First-principles data

When a (113)-oriented surface of Zr-Pt-Al compound ZrPt₅Al (space group #123) is calculated with DFT (PBEsol), the surface energy σ is 2.16 J m⁻².
When ZrWTeO₈ (space group #3) is calculated with HSE06 hybrid DFT, the theoretical direct gap E_g^dir is 4.52 eV and the theoretical band gap including spin-orbit coupling is 4.43 eV.
We ran an optimally tuned hybrid with spin-orbit coupling on Cu2ZnSiSe2S2 (space group C2) and found that its theoretical bandgap is 2.28 eV.
We ran DFT (PBEsol) on the Zr-Pt-Au compound Zr₃Pt₁₀Au₂ (space group #156) and found that its E_f is -0.84 eV per atom.